Simulation summary

r2SCAN meta-GGA run on RhAl (space group Pm-3m), manganese impurity atoms dissolved, Δμi ≤ 0 and vacancy E_f ≥ 0 as the only bounds on the rich limits, no limits from other compounds (remark: this method missed its lab check; this route is in doubt) finished: equilibrium activation energy Q for diffusion via Rh vacancies in the Rh-rich limit, measured from its lowest-energy site = 8.20 eV, equilibrium activation energy for diffusion by the Rh vacancy mechanism, relative to its most stable site (Al-rich limit) = 3.48 eV